Computed values

A (0001)-oriented surface of BaAg₂S₂ (P3̄m1) was studied in r2SCAN+rVV10, where its surface energy equals 0.55 J/m².
Within r2SCAN meta-GGA, a (001)-oriented surface of ZnAlAsSe (Pmm2) (remark: may be polar) is found to have a surface energy of 0.81 J/m².
The (031) surface of Pd5Al2Si (Pbam) was studied in DFT-LDA, where its surface energy equals 1.81 J/m².
Within r2SCAN meta-GGA, the (201) surface of Sc5ZrC4 (C2/m) is found to have a surface energy of 1.57 J/m².
A (021̄)-oriented surface of Ag₉Ge₂O₈(NO₃) (P1) was studied in r2SCAN meta-GGA, where its surface energy equals 0.48 J/m².
Within r2SCAN meta-GGA, a (011)-oriented surface of YRuO₄ (Pc) (remark: may be polar) is found to have a surface energy of 1.33 J/m².
A (311)-oriented surface of Zr₃V₃C (Fd3̄m) was studied in r2SCAN meta-GGA, where its surface energy equals 2.04 J/m².
The (11-1) surface of Sc5O6 (C2/m) was studied in r2SCAN meta-GGA, where its surface energy equals 1.32 J/m².